[BEEF-vdW on rev-vdW-DF2 geometries] pristine (100) face of TiN, ordered monolayer of the thiol C11H24OS (R-SH → RS* + ½ H2, R = 11-hydroxyundecyl) (remark: not checked against measurements; a small difference, which magnifies errors): reaction energy ΔEr per molecule inserted into the monolayer (from 3.20 to 3.74 molecules/nm², negative if downhill) = -0.1 eV, reaction energy ΔEr per molecule inserted into the monolayer (from 3.74 to 4.48 molecules/nm², negative if downhill) = -2.8 eV